DFT results

* Mg5PdAl (P4/mmm), neutral Al vacancy, 56-atom cell: LDA DOS near EF (about ±0.4 eV) 0.368 states/eV per atom
* TiNb5Rh4Cu4Al2 (Fmm2): r²SCAN DOS near EF (about ±0.4 eV) 0.701 states/eV per atom, enthalpy of mixing ΔH_mix from the Pmm2 end members Ti3Rh2Cu2Al and Nb3Rh2Cu2Al -2.699 meV atom⁻¹
* Y2IrRh3Ge4 (P-4m2), neutral Ir interstitial, 30-atom cell: r²SCAN DOS near EF (about ±0.4 eV) 0.404 states/eV per atom
* Cu8GaAl2 (P-1): HSE DOS near EF (about ±0.4 eV) 0.226 states/eV per atom
* ordered Hf0.5Ti0.5Rh3 (P4/mmm): r²SCAN+rVV10+SOC DOS near EF (about ±0.4 eV) 0.837 states/eV per atom
* Ag4Zn2Al (Cmmm): r²SCAN (remark: doubtful) DOS near EF (about ±0.4 eV) 0.259 states/eV per atom
* La3PdCu3 (Imm2), neutral antisite Cu on the La sublattice (12-fold site), 35-atom supercell: r²SCAN DOS near EF (about ±0.4 eV) 0.749 states/eV per atom
* Pd13Sn2 (P-1), neutral Pd vacancy defect (site 3 of 7), 30-atom supercell: HSE03 DOS near EF (about ±0.4 eV) 0.682 states/eV per atom
* Ca2IrInN (P4/mmm), Ge substituting for In, 1 in 6: HISS DOS near EF (about ±0.4 eV) 0.382 states/eV per atom
* Au4AlP10 (R3m), neutral P vacancy (site 3 of 4), 30-atom cell: r²SCAN DOS near EF (about ±0.4 eV) 0.191 states/eV per atom
* Cu4SnSb (F-43m), Mg replacing Sn, 1 of 4 replaced: GGA-PBEsol DOS near EF (about ±0.4 eV) 0.319 states/eV per atom
* Mn3FeB4 (Pm), Cu replacing Fe, 1 of 4 replaced: HSE DOS near EF (about ±0.4 eV) 0.254 states/eV per atom, degree of spin polarisation around EF 8.77 %, total magnetic moment per cell 35.8 μ_B, largest atomic spin magnetic moment 2.807 μ_B
* Sc5Pd4Si6 (C2/m), neutral O in an interstitial position, 30-atom supercell: OFR2 DOS near EF (about ±0.4 eV) 0.338 states/eV per atom
* V13Cr3 (Amm2), neutral antisite vanadium on the Cr sublattice (next to 1 Cr and 7 V), 32-atom supercell: r²SCAN+rVV10 DOS near EF (about ±0.4 eV) 1.355 states/eV per atom
* MnP-type nickel monosilicide (Pnma), neutral antisite Si on the Ni sublattice, 32-atom supercell: GGA-PBEsol DOS near EF (about ±0.4 eV) 0.332 states/eV per atom
* Nb3MoCo8 (Cm): HSE DOS near EF (about ±0.4 eV) 0.870 states/eV per atom
* Ca2Pt3NiSi4 (P-4m2), neutral antisite Ni on the Si sublattice (site 1 of 3), 30-atom supercell: r²SCAN DOS near EF (about ±0.4 eV) 0.526 states/eV per atom
* rock-salt indium(III) arsenide, Bi replacing In, 1 of 16 replaced: r²SCAN-L DOS near EF (about ±0.4 eV) 0.514 states/eV per atom
* CuAl2O4 (copper aluminate) (Fd-3m), Na replacing Cu, 1 of 4 replaced: r²SCAN DOS near EF (about ±0.4 eV) 0.271 states/eV per atom, degree of spin polarisation around EF -85.42 %, total magnetic moment per cell 4 μ_B, largest atomic spin magnetic moment 0.823 μ_B
* La6AsP2Te3 (P-1), neutral P interstitial, 36-atom cell: HSE DOS near EF (about ±0.4 eV) 0.337 states/eV per atom
* ordered Ba0.5Sr0.25Ca0.25 (P4mm), Cs replacing Ba (next to 8 Ba, 4 Ca and 2 Sr), 1 of 16 replaced: HSE DOS near EF (about ±0.4 eV) 1.124 states/eV per atom
* Sr2AuIn6 (P-3m1), Sn replacing In, 1 of 36 replaced: GGA-PBEsol DOS near EF (about ±0.4 eV) 0.497 states/eV per atom
* Ta5Ni (Cmmm): r²SCAN DOS near EF (about ±0.4 eV) 1.015 states/eV per atom
* NiAgIn4 (P4/mmm), neutral Ni vacancy defect, 24-atom supercell: HSE DOS near EF (about ±0.4 eV) 0.346 states/eV per atom
* Pd2AuTe6 (P-31m), neutral antisite Pd on the Te sublattice, 27-atom supercell: r²SCAN (remark: doubtful: the cells may differ in a second way, such as a distortion that only some of them made, so their differences needn't come from the stated change) DOS near EF (about ±0.4 eV) 0.446 states/eV per atom
* Y5ScAs3Te3 (Cm): WC DOS near EF (about ±0.4 eV) 0.404 states/eV per atom
* Ag5Sn2 (P-1), Zn replacing Ag (next to 8 Ag and 4 Sn), 1 of 20 replaced: WC DOS near EF (about ±0.4 eV) 0.303 states/eV per atom
* Ba2Pd4Sn3Bi (P-4m2), Mg substituting for Sn (4-fold site), 1 in 9: BEEF-vdW DOS near EF (about ±0.4 eV) 0.536 states/eV per atom
* MgAlB4 (P6/mmm): revTPSS DOS near EF (about ±0.4 eV) 0.120 states/eV per atom
* PtPd3Se8 (C2/m), neutral native Se interstitial, 36-atom supercell: HSE12 DOS near EF (about ±0.4 eV) 0.243 states/eV per atom
* Ti4GeSb7 (Pm), neutral Ti vacancy defect (site 4 of 4), 24-atom supercell: r²SCAN DOS near EF (about ±0.4 eV) 0.462 states/eV per atom
* Y3NiZn2Al3 (P-62m): r²SCAN DOS near EF (about ±0.4 eV) 0.591 states/eV per atom